Calculated properties

ωB97M-V//ωB97X-D3(BJ) gives the gas-phase dissociative electron attachment e⁻ + HfCl3(OEt) → HfCl3 + OEt⁻ (remark: not checked against measurements) a thermochemical threshold energy at 0 K of 3.79 eV.
B2GP-PLYP-D3(BJ)//ωB97X-D3(BJ) predicts that dissociative electron attachment to gas-phase NbF5(OH2) giving NbF4(OH2)⁻ (a weakly bound complex of fragments) + F (remark: not checked against measurements) has a thermochemical threshold energy at 0 K of 4.08 eV.